When the reaction Si-H* + BCl3 → Si-Cl* + BHCl2 on H-terminated Si(110) (one H per top-layer Si atom) (1.25 nm² surface unit cell) is calculated with HSE06-D3(BJ)//r2SCAN+rVV10 (remark: r2SCAN+rVV10 missed its lab check on barriers), the activation barrier (from the adsorbed state) is 0.97 eV and the transition-state energy (relative to the separated reactants) is 0.61 eV.

We ran r2SCAN+rVV10 on the reaction O-H* + SiH(NMe2)3 → O-Si(NMe2)3* + H2 (first ligand exchange) on α-cristobalite SiO2(101) terminated by 4.9 non-geminal single silanol groups per nm² (surface cell area 1.63 nm²) (remark: this method missed its lab check on barriers) and found that its activation barrier (from the adsorbed state) is 1.78 eV, its transition-state energy (relative to the separated reactants) is 0.79 eV, its reverse barrier (from the adsorbed products) is 2.74 eV and its overall barrier (largest rise from any state to a later one, desorption included) is 1.78 eV.

When the reaction CH3* + H* → CH4(g) (recombinative desorption) at two neighbouring top atoms (Si-CH3 and Ge-H) on otherwise H-covered Si(111) (1.15 nm² cell) is calculated with HSE06-D3(BJ)//r2SCAN+rVV10 (remark: r2SCAN+rVV10 missed its lab check on barriers; a state with two lone dangling bonds may have a lower, spin-polarized form), the activation barrier is 2.87 eV and the reverse barrier (from the adsorbed products) is 1.14 eV.

When the etch step (*N)3SiF + HF(g) + H2O(g) → (*N)2SiF2 + *NH + H2O(g) (HF breaking the Si-N back bond, with H2O as the proton's relay) on a-Si3N4 slab carrying 4.3 F and 4.3 NH per nm² of surface (cleavage of the 1.77 Å bond of the Si initially coordinated by F at 1.58 Å and N at 1.73, 1.77 and 1.80 Å, cell area 1.16 nm²) is calculated with RPBE//r2SCAN+rVV10 (remark: r2SCAN+rVV10 missed its lab check on barriers; its edge-sharing tetrahedra may be unusually reactive; one patch of a glass that a learned potential made; one site of one small amorphous model; the surface is metastable, as it has a lower form), the activation barrier (from the adsorbed state) is 1.38 eV, the transition-state energy (relative to the separated reactants) is 0.76 eV and the reverse barrier (from the adsorbed products) is 1.06 eV.